DFT results

When Mg_Ga at the As core of the 30° Shockley partial dislocation in gallium arsenide (F-43m) (Burgers vector 1/6⟨112⟩, line along ⟨110⟩, glide plane (111), core structure: glide set, with its core atoms paired along the line, one defect per 16.0 Å of line) is calculated with DFT-r2SCAN, the Mg nearest-neighbour distance at the dislocation core (q = -1) is 2.56 Å, the net atomic charge of Mg at the dislocation core from Löwdin population analysis, charge state -1 is 1.43 e, the lowest-energy site to core center distance (q = -1) is 2.3 Å and the excess Voronoi volume, in the undecorated dislocation core, of the lowest-energy site for defect charge -1 is 8.0 %.